MS1 predicts that Ta<sub>2</sub>V<sub>2</sub>Si<sub>4</sub>As<sub>3</sub>P (space group I4mm) has an enthalpy of formation of -0.42 eV/atom.

DFT (r2SCAN) gives Ti<sub>5</sub>CrMn<sub>6</sub> (space group Immm) (under uniaxial strain of -3% in the [010] direction) a DOS within ~0.4 eV of E<sub>F</sub> of 0.922 states/eV per atom, an E<sub>strain</sub> of 12.79 meV per atom and a σ (uniaxial, tension positive) of -10.56 GPa.

TM predicts that NiSeO<sub>3</sub> (nickel selenite) (space group Pnma) (-4.5% isotropic strain within the (001) plane) (remark: not the ground state) has a largest local magnetic moment (spin contribution) of 1.650 μB. In experiments on unstrained NiSeO3 (perovskite, Pnma), the ordered moment is 2.11 μB (for Ni, 2.3 K, neutron powder diffraction).

DFT (r2SCAN) predicts that TaVCo<sub>6</sub> (space group Pmm2) (remark: doubtful) has a DOS within ~0.2 eV of E<sub>F</sub> of 0.750 states/eV per atom, a spin polarisation near the Fermi level of -40.44 %, a G<sub>H</sub> of 81.73 GPa, an isotropic Young's modulus in the Voigt–Reuss–Hill (VRH) scheme of 216.0 GPa, a largest local magnetic moment (spin contribution) of 1.496 μB and a polycrystalline Poisson's ratio ν (Hill average) of 0.322.

DFT (r2SCAN) gives Co3CuO (space group Pm-3m) an enthalpy of formation of -0.02 eV/atom.

MVS predicts that InGa<sub>4</sub>AlN<sub>6</sub> (space group P3) (under uniaxial strain of -1.5% in the [0001] direction) has a calculated smallest direct gap of 2.539 eV.

DFT (r2SCAN) gives Zr<sub>4</sub>MoGa<sub>3</sub> (space group I4/mcm) (under 4 GPa pressure) a volume per atom of 18.2 Å^3/atom.

SCAN+rVV10 gives Ni<sub>3</sub>Pd<sub>3</sub>AgBi (space group Amm2) (spin-unpolarized) a calculated band gap of 0.00 eV.

DFT-PBEsol predicts that CoPd2Zn (space group P4mm) has a DOS within ~0.2 eV of E<sub>F</sub> of 0.800 states/eV per atom, a ⟨v<sub>F</sub>⟩ of 3.119 10⁵ m/s, a spin polarisation near the Fermi level of -53.16 %, a largest local magnetic moment (spin contribution) of 1.589 μB, a magneto-crystalline anisotropy energy per atom (positive values indicate an easy axis) of 0.091 meV per atom and a uniaxial magnetocrystalline anisotropy constant K<sub>u</sub> (positive for easy axis) of 1.115 MJ/m³.

DFT (LDA) gives In<sub>2</sub>GaPBi<sub>2</sub> (space group I-4m2) an incompressibility of 50 GPa.

DFT (LDA) gives Nb<sub>6</sub>Cr<sub>5</sub>Ni (space group Immm) a DOS within ~0.4 eV of E<sub>F</sub> of 0.970 states/eV per atom.

DD-r²SCANH gives C<sub>6</sub>H<sub>8</sub>B<sub>2</sub>O<sub>4</sub> (space group P-1) a calculated band gap of 5.71 eV.